Computed values

Calculations on Mo substituting for Hf in Hf2Co3NiSi4 (P-4m2) (1 in 8) with DFT-PBEsol yield a lattice constant a of 3.669 Å, a lattice constant c of 9.609 Å, a mean distance from the doped site to its 16 nearest neighbours of 2.915 Å and a change in volume per atom of -0.849 %. Calculations on a neutral Ag vacancy in Ba2AgO6I (R-3) (40-atom cell, from the pure elements) with SevenNet-0 (machine-learned potential) yield a formation energy of 0.1 eV. With AM05, we obtain for a neutral Hg vacancy defect (next to 3 Se and 1 Te) in rhombohedral HgZnSeTe (R3m) (32-atom cell) a computed widest gap near the Fermi level of 0.420 eV and a computed gap between filled and empty levels of 0.000 eV. Calculations on a neutral Pt vacancy defect (site 3 of 5) in tetragonal Y3Pt12Ga (P4/mmm) (32-atom cell, from the pure elements) with DFT-PBEsol yield a formation energy of 2.0 eV. With DFT-PBEsol, we obtain for hexagonal niobium(II) sulfide (P-6m2) a lattice constant a of 3.265 Å and a lattice constant c of 3.286 Å. As measured, NbS (P-6m2) has a = 3.32, c = 3.23 Å (WC type, S-poor, in equilibrium with Nb, X-ray powder diffraction). Calculations on a substitutional Lu impurity at the Mg site in geikielite (magnesium metatitanate) (R-3) (1 in 8) with WC (remark: doubtful: it includes the strain energy of another functional's geometry) yield a substitution energy of -0.7 eV. Calculations on tetragonal Nb2Co2GaSb (I-42d) with HLE16 (remark: doubtful: the gap is so narrow that the bands may be inverted) yield a mean electron effective mass of 0.17 electron masses. Calculations on a substitutional Sn impurity at the Si site in alpha-quartz silicon dioxide (1 in 9) with hybrid DFT (HSE06) yield a computed widest gap near the Fermi level of 6.156 eV and a computed gap between filled and empty levels of 6.156 eV. Experiment gives undoped SiO2 (quartz, P3121) a band gap of 9.0 eV (approximate). Calculations on the orthorhombic copper(II) molybdate (100) surface (Cmcm) (8.4 Å film) with DFT-PBEsol (remark: doubtful) yield a net magnetic moment of 0.1 μB per atom. Calculations on tetragonal Au5Cu3 (P4/mmm) with DFT (r2SCAN) yield a density of states within about 0.2 eV of the Fermi level of 0.287 states/eV per atom. With hybrid DFT (HSE06), we obtain for a neutral Ba vacancy defect in tetragonal BaMg2Sb2 (I4/mmm) (45-atom cell, from the pure elements) (remark: doubtful: it includes the strain energy of another functional's geometry) a formation energy of 4.0 eV. With DFT (LDA), we obtain for the monoclinic Zr5Ru (100) surface (C2/m) (20.5 Å film) (remark: doubtful: it includes the strain energy of another functional's geometry) a surface energy of 1.7 J/m². Calculations on the tetragonal Ba2CuGe2O7 (100) surface (P-42_1m) (8.5 Å film) with HISS yield an ionization potential of 5.5 eV. Calculations on the (0001) surface of Nb4W3 (R-3m) (13.0 Å film) with DFT (r2SCAN) yield a computed band gap of 0.0 eV. Calculations on Ba4AgP (P2/m) with r²SCAN-L yield a density of states within about 0.4 eV of the Fermi level of 1.025 states/eV per atom. Calculations on a neutral In vacancy (13-fold site) in Ag4CuIn (Cm) (36-atom cell) with DFT (r2SCAN) yield a density of states within about 0.4 eV of the Fermi level of 0.276 states/eV per atom. Calculations on the monoclinic C2S (001) surface (C2/c) (11.9 Å film) with r²SCAN+rVV10 yield an electron affinity of 2.3 eV. Calculations on a neutral Nb vacancy in Nb2Pd9Bi (P4/mmm) (24-atom cell) with DFT (r2SCAN) yield a mean outward shift of the defect site's first shell of neighbours of -0.010 Å and a largest shift of a host atom of 0.321 Å. Calculations on Ga substituting for Zn (site 3 of 3) in CdZn5Te6 (P-4m2) (1 in 10) with DFT (r2SCAN) yield a lattice constant a of 4.403 Å, a lattice constant c of 18.68 Å, a mean distance from the doped site to its 4 nearest neighbours of 2.776 Å and a change in volume per atom of 1.781 %. Calculations on a neutral O vacancy defect (site 1 of 4) in monoclinic SnGeSi2O8 (P2) (24-atom cell, from the pure elements) with hybrid DFT (HSE06) yield a formation energy of 4.8 eV. With PET-MAD-S 1.6 (machine-learned potential), we obtain for a substitutional P impurity at the Po site in trigonal Pb2Bi2S3Po2 (P-3m1) (1 in 8) (remark: doubtful: it includes the strain energy of another functional's geometry) a substitution energy of 0.8 eV. With hybrid DFT (HSE06), we obtain for the (100) surface of TaPd3 (Pmmn) (11.3 Å film) (remark: doubtful: it includes the strain energy of another functional's geometry) a surface energy of 1.8 J/m². Calculations on Pt5Ni4 (I4/mmm) with PET-OMat-S (machine-learned potential) yield a volume of 14 Å³ per atom. Calculations on a substitutional Br impurity at the O site in monoclinic Sn2OF5 (C2/m) (1 in 4) with DFT (LDA) yield a computed widest gap near the Fermi level of 1.552 eV and a computed gap between filled and empty levels of 0.000 eV.